Computed values

Within r2SCAN on HSE06 geometries, Fe replacing Al (Fe(Al)) in α-aluminium oxide (R-3c) (defect charge +2, electron spin 3/2, point symmetry ~C3) is found to have a net unpaired spin on all aluminum atoms combined of 0.03 electrons, a net unpaired spin on all iron atoms combined of 2.50 electrons and a net unpaired spin on all oxygen atoms combined of 0.47 electrons.